Calculated properties

[r²SCAN] regular Hf atom (as a self-trapping site) near the interface of amorphous HfO2 on amorphous In3GaZn2O8, 2.4 Å into the amorphous HfO2 from interface 1, at a site bonded to 6 O, Fermi level at the VBM of amorphous In3GaZn2O8 (remark: one site in one model; includes a wider rearrangement of the stack; not converged with the cell's size; not checked against measurements): E_form in charge state q = +2, referenced to the as-built neutral configuration = 0.95 eV
[HSE] regular Ge-Ge bond near the GeO2/Ge(001) interface (model 2), 0.0 Å into the Ge from interface 1, at a site bonded to 3 Ge + 1 O, Fermi level at the VBM of Ge (remark: one site in one model; not checked against measurements): E_form in charge state q = 0, referenced to the as-built neutral configuration = 0.00 eV
[r²SCAN] regular Si atom (as a self-trapping site) near the interface of Si4O5N2 on Si(001), 1.8 Å into the amorphous Si4O5N2 from interface 1, at a site bonded to 4 N, Fermi level at the VBM of Si (remark: one site in one model; leaves out a rebonding of the stack that the other functionals include; not checked against measurements): E_form in charge state q = 0, referenced to the as-built neutral configuration = 0.00 eV